formula & symmetry & system & method & remark & result \\
\hline
δ-WO₃ & - & valence-band holes & HSE06 + SOC & - & maximum power factor divided by relaxation time at 300 K 19 ×10¹⁰ W/(m K² s); maximum power factor divided by relaxation time at 600 K 48 ×10¹⁰ W/(m K² s); maximum power factor divided by relaxation time at 900 K 64 ×10¹⁰ W/(m K² s) \\
antiperovskite Mg₃AsN & - & valence-band holes & HSE06 + SOC & - & maximum power factor divided by relaxation time at 300 K 5.5 ×10¹⁰ W/(m K² s); maximum power factor divided by relaxation time at 600 K 23 ×10¹⁰ W/(m K² s); maximum power factor divided by relaxation time at 900 K 54 ×10¹⁰ W/(m K² s) \\
LiMnO₄·3H₂O & P6₃mc & electron carriers & HSE06 + SOC & The electrons are so heavy that they may hop rather than move in bands, which the calculation assumes & maximum power factor divided by relaxation time at 300 K 11 ×10¹⁰ W/(m K² s); maximum power factor divided by relaxation time at 600 K 11 ×10¹⁰ W/(m K² s); maximum power factor divided by relaxation time at 900 K 8.8 ×10¹⁰ W/(m K² s) \\
Bi₃SbO₇ & P-1 & valence-band holes & HSE06 + SOC & - & maximum power factor divided by relaxation time at 300 K 11 ×10¹⁰ W/(m K² s); maximum power factor divided by relaxation time at 600 K 12 ×10¹⁰ W/(m K² s); maximum power factor divided by relaxation time at 900 K 13 ×10¹⁰ W/(m K² s) \\
Sr4Nb2O9 & P63/m & electrons & HSE06 + SOC & - & maximum S²σ/τ at 300 K for abs(S) ≥ 100 μV/K 4.6 ×10¹⁰ W/(m K² s) \\
CaTi₂SnO₆ & Amm2 & electron carriers & r2SCAN + SOC & - & maximum power factor divided by relaxation time at 300 K 11 ×10¹⁰ W/(m K² s); maximum power factor divided by relaxation time at 600 K 19 ×10¹⁰ W/(m K² s); maximum power factor divided by relaxation time at 900 K 23 ×10¹⁰ W/(m K² s) \\
MgHg₂S₃ & Imm2 & valence-band holes & HSE06 + SOC & - & maximum power factor divided by relaxation time at 300 K 12 ×10¹⁰ W/(m K² s); maximum power factor divided by relaxation time at 600 K 35 ×10¹⁰ W/(m K² s); maximum power factor divided by relaxation time at 900 K 62 ×10¹⁰ W/(m K² s) \\
ScInS₃ & Cmc2₁ & electron carriers & HSE06 + SOC & - & maximum power factor divided by relaxation time at 300 K 21 ×10¹⁰ W/(m K² s); maximum power factor divided by relaxation time at 600 K 44 ×10¹⁰ W/(m K² s); maximum power factor divided by relaxation time at 900 K 58 ×10¹⁰ W/(m K² s) \\